Simulation summary

| compound | symmetry | method | formation energy [eV per atom] |
|---|---|---|---|
| tetragonal MgAg9In2 | P4/mmm, #123 | r²SCAN | -0.07 |
| monoclinic RbC2AsO6 | C2/c, #15 | r²SCAN | -1.45 |
| tetragonal MgZrPt4Zn2 | P4/mmm, #123 | r²SCAN | -0.84 |
| cubic TiMnFeGa | F-43m, #216 | r²SCAN | -0.27 |
| Sr2AgMoO6 | P21/c | r²SCAN | -2.24 |
| orthorhombic Hf2ZrFe4Si4 | Immm, #71 | r²SCAN | -0.60 |
| trigonal NbMo3Ga2C2 | P3m1, #156 | r²SCAN | -0.24 |
| MgIr2Ga2 | P4/mbm | r²SCAN | -0.52 |
| Na2SbF6 | P42/mnm | r²SCAN | -2.67 |
| tetragonal ScTiRh | P4/nmm, #129 | r²SCAN | -0.64 |
| monoclinic La4Bi2AsP | P2/m, #10 | r2SCAN+rVV10 | -1.53 |
| monoclinic Cs3Sc2PuS6 | C2/m, #12 | r2SCAN+rVV10 | -1.98 |
| tetragonal Ag5TeSe2 | I4/mmm, #139 | r2SCAN+rVV10 | -0.03 |
| CsAuSe | Cmcm | r2SCAN+rVV10 | -0.86 |
| tetragonal DyOs2Si2 | I4/mmm, #139 | r²SCAN | -0.80 |
| tetragonal Zr5Nb2 | I4/mmm, #139 | r²SCAN | 0.07 |